Computed values

| Formula | Space group | System | Method | Remark | Bulk modulus K [GPa] |
|---|---|---|---|---|---|
| Bi$_2$ScO$_4$Cl | P4/mmm | - | DFT-r2SCAN | - | 84 |
| GaFe$_2$U$_2$ | P4/mbm | - | DFT-PBEsol | - | 172 |
| Ir$_2$MnNd$_2$ | C2/m | - | PET-OMat-S (machine-learned potential) | doubtful | 100 |
| LuYAsSb | R3m | on the lattice of LaYAsSb | MACE-MPA-0 (machine-learned potential) | - | 41 |
| CrHf$_5$N$_6$ | C2/m | - | SevenNet-0 (machine-learned potential) | not the ground state | 219 |
| ZrAg$_2$MgSe$_4$ | I$\bar{4}$ | - | PET-OMat-S (machine-learned potential) | - | 45 |
| HfZr7C4As | R3m | - | MACE-MPA-0 (machine-learned potential) | - | 109 |
| Sn$_2$PdBa | Cmcm | - | PET-MAD-S 1.6 (machine-learned potential) | - | 50 |
| Ga$_4$CdSb$_4$Se | R3m | - | PET-MAD-S 1.6 (machine-learned potential) | - | 48 |
| Al$_4$Mo | I4/m | - | PET-MAD-S 1.6 (machine-learned potential) | doubtful: the cell is unstable against strain in DFT | 120 |
| Au$_3$Y$_4$Sb | I4/mmm | - | DFT-PBEsol | - | 86 |
| AlInTe$_2$ | R$\bar{3}$m | - | DFT-PBEsol | - | 40 |
| YbTlS$_2$ | P6$_3$/mmc | lattice fixed to that of CsYbS$_2$ | MACE-MPA-0 (machine-learned potential) | - | 14 |
| PbH3F | Pnma | - | rVV10 | - | 12 |
| In$_3$AuTi$_4$ | P4/mmm | - | SevenNet-l3i5 (machine-learned potential) | - | 106 |
| α-Ta2C | P-3m1 | - | DFT-PBEsol | - | 272 |
| Cu$_5$S | C2/m | - | DFT-r2SCAN | - | 113 |
| AuCd$_6$ | R$\bar{3}$ | - | DFT-r2SCAN | - | 52 |
| NaLiGe2Cl6 | R3 | - | MACE-MPA-0 (machine-learned potential) | - | 7 |
| PtTa$_3$S$_4$Te$_4$ | R3m | - | MACE-MPA-0 (machine-learned potential) | - | 49 |
| C$_{10}$H$_8$Br$_2$I$_2$Sb$_2$Pt | P$\bar{1}$ | - | rVV10 | - | 21 |
| Mn$_2$MgSSe$_2$ | Imm2 | - | DFT-HSE06 | not the ground state | 54 |
| Ir3Ge | Pm-3m | on the lattice of Ni3Ge | SevenNet-l3i5 (machine-learned potential) | - | 992 |
| WLi$_2$S$_4$ | I$\bar{4}$2m | - | DFT (LDA) | doubtful: it relaxed to a cell whose proportions differ from the given one's by over 8% | 20 |